According to HSE06 hybrid DFT, a defect pair of F on the O site and Sc on the Hf site in HfZrO4 (space group Pc) (polar orthorhombic phase, Hf and Zr in alternate (001) planes, charge +1, spin 1/2, on the O site with 2 Hf and 1 Zr at a mean 2.11 Å, about C1 symmetry, nucleus: F with 1 Sc at 2.15 Å, 1 Hf at 2.26 Å and 1 Zr at 2.27 Å, part of the defect, 2.95 Å from the atom with the most spin) (remark: a lower, rearranged state exists; in a test radical the isotropic part was over 25% off the all-electron value) has a ¹⁹F hyperfine A-tensor eigenvalue with the smallest absolute value of 1.30 MHz, an intermediate-magnitude principal value of the ¹⁹F hyperfine tensor of -4.04 MHz, a ¹⁹F principal hyperfine coupling constant (largest in magnitude) of -4.96 MHz and an A_FC^core(¹⁹F) of 0.22 MHz.